Calculated properties

At the DFT-r2SCAN level, IrRh2La4 in Fdd2 shows a DOS at EF with SOC of 0.61 per eV per atom and an E_coh (SOC) of 5.31 eV/atom. At the r2SCAN+rVV10 level, Bi5Ga2Sr4 in P2/m shows a DOS at EF with SOC of 0.37 per eV per atom. At the DFT-r2SCAN level, SrYAuSi3 in Fmmm shows a DOS at EF with SOC of 0.41 per eV per atom. At the DFT-r2SCAN level, Al3Pd12W in P4/mmm shows a DOS at EF with SOC of 0.46 per eV per atom. At the DFT-r2SCAN level, Ti2HfC3 in P-3m1 shows a DOS at EF with SOC of 0.13 per eV per atom and an E_coh (SOC) of 7.33 eV/atom. At the DFT-r2SCAN level, CsCl-type IrYb shows a DOS at EF with SOC of 4.16 per eV per atom. According to DFT-r2SCAN, RuNbTa in P3m1 has a DOS at EF with SOC of 0.36 per eV per atom and an E_coh (SOC) of 7.01 eV/atom. At the DFT-r2SCAN level, NiCoHfSc in F-43m shows a DOS at EF with SOC of 0.69 per eV per atom and an E_coh (SOC) of 5.19 eV/atom. At the DFT-r2SCAN level, Sc5MgAu6 in Immm shows a DOS at EF with SOC of 0.58 per eV per atom. At the DFT-r2SCAN level, FePuH5 in Immm shows a DOS at EF with SOC of 0.48 per eV per atom. At the DFT-r2SCAN level, Bi2EuO4At in P4/mmm shows a DOS at EF with SOC of 0.25 per eV per atom. At the DFT-r2SCAN level, ZnIrNiSc in Pmmm shows a DOS at EF with SOC of 0.19 per eV per atom and an E_coh (SOC) of 4.68 eV/atom.